{"formula": "Nb3Mo3Al2", "sg": "R32", "xc": "r2SCAN meta-GGA", "ρ [g/cm3]": 7.94, "decomposition energy ΔEd (compound minus competing phases) [meV per atom]": 30, "E_coh [eV per atom]": 5.68, "density of states at the Fermi energy [per eV per atom]": 0.94}
{"formula": "SnAg2Li6", "sg": "R-3m", "xc": "r²SCAN+rVV10", "ρ [g/cm3]": 4.23, "decomposition energy ΔEd (compound minus competing phases) [meV per atom]": 46, "E_coh [eV per atom]": 2.41, "density of states at the Fermi energy [per eV per atom]": 0.38}
{"formula": "AlGaV4N2", "sg": "P-6m2", "case": "spin-unpolarized", "xc": "r2SCAN meta-GGA", "ρ [g/cm3]": 5.93, "E_coh [eV per atom]": 5.21, "density of states at the Fermi energy [per eV per atom]": 0.657}
{"formula": "Zn3K2S4", "sg": "Ibam", "xc": "r2SCAN meta-GGA", "ρ [g/cm3]": 3.26, "decomposition energy ΔEd (compound minus competing phases) [meV per atom]": -4, "E_coh [eV per atom]": 3.14}